Simulation summary

B2 CoAl (space group Pm-3m), (111) surface
functional: DFT (r2SCAN)
E_vac − E_F: 4.42 eV

Sm2OSe2 (space group P21/c)
functional: r2SCAN+rVV10
formation energy from the elements: -2.81 eV/atom

anti-Ruddlesden–Popper As₂Ca₄O
functional: r2SCAN+rVV10
calculated density: 3.47 g cm⁻³
E_compound − E_competing phases: -54 meV/atom
cohesive energy of the solid: 4.53 eV/atom

orthorhombic O₁₆Sn₇V(010) slab (space group Immm)
functional: DFT (r2SCAN)
E_vac − E_F: 5.64 eV

Ca3TeO6 (space group P21/c)
functional: hybrid DFT (HSE06)
computed band gap: 5.53 eV

monoclinic Cu₂MnNiO₄ (space group P2/m)
functional: r2SCAN+U
shear modulus: 57 GPa
Young's modulus: 153 GPa

monoclinic GdO₃PdRb (space group C2/m)
functional: hybrid DFT (HSE06)
computed band gap: 2.34 eV

α-CN₂Sr
functional: r2SCAN+rVV10
calculated density: 3.23 g cm⁻³
E_compound − E_competing phases: -396 meV/atom
cohesive energy of the solid: 5.82 eV/atom